Calculated properties

| formula | space group | case | method | bond length d of the most stretched Ru–Ru pair at a shear strain of 0% [Å] | bond length d of the most stretched Ru–Ru pair at a shear strain of 1.4% [Å] | bond length d of the most stretched Ru–Ru pair at a shear strain of 3.5% [Å] |
|---|---|---|---|---|---|---|
| Ru | Fm-3m | in shear on (001) along [110], other stresses relaxed | r²SCAN | 2.676 | 2.690 | 2.712 |